formula	space group	system	method	remark	E_surf [J m⁻²]
D019 Ti3Ga(20-21) slab	-	-	r²SCAN	-	2.0
AgCuZnSnTe4(103) slab	#82	-	r2SCAN+rVV10	-	0.5
Y3Cu2Ga9	Immm	(001) surface	r²SCAN	-	1.1
Li2IrAl(111) slab	#216	-	r²SCAN	-	1.1
LiPt3B(21-30) slab	#189	-	r²SCAN	-	1.7
Fe2MnAl(110) slab	#139	-	r²SCAN	-	2.1
Tl2PbSb(120) slab	#57	-	r2SCAN+rVV10	-	0.4
InRuO4(11-1) slab	#14	-	r²SCAN	-	1.0
cubic double perovskite Ba2MgWO6(100) slab	-	-	r2SCAN+rVV10	-	1.5
Ta2Mo(001) slab	#139	-	r²SCAN	-	2.9
Sc2Ir5GaB2(311) slab	#127	-	r²SCAN	-	2.3
YNiZn(20-21) slab	#189	NM calculation	r²SCAN	-	1.3
Ti2Co5GaB2(310) slab	#127	-	r²SCAN	-	2.7
Hg12Cd11BeO24	C2/m	(33-2) surface	r²SCAN	-	0.4
Cu2ZnGeTe3S	Cm	(110) surface	r2SCAN+rVV10	-	0.6
orthorhombic Ba2SiO4	Pnma	(210) surface	r2SCAN+rVV10	-	1.0
Cs2PbTe3(31-2) slab	#12	-	r2SCAN+rVV10	-	0.2
Ti8In4CN3	P-3m1	(0001) surface	r²SCAN	-	2.0
ordered Hf0.25Zr0.75O2(-111) slab	#1	-	r²SCAN	-	1.4
ZnGeTeO6(10-12) slab	#150	-	r²SCAN	-	1.0
Cu15AgAl4(100) slab	#123	-	r²SCAN	-	1.7
EuGe2-type CaSi2	P-3m1	(11-22) surface	r2SCAN+rVV10	-	0.9
Pt31WS32(121) slab	#44	-	r²SCAN	may be polar	1.1
La16RePd15Sb32(110) slab	#121	-	r2SCAN+rVV10	-	1.1